B substituting for Si at the Σ9 (221)[1-10] symmetric tilt grain boundary in fluorite CoSi2, solute at the Si site with the most free volume, 1 atom per 1.27 nm²
functional: r2SCAN meta-GGA
remark: not checked against measurements
energy of the segregated solute minus that of the solute on a substitutional site in bulk CoSi<sub>2</sub>: -0.09 eV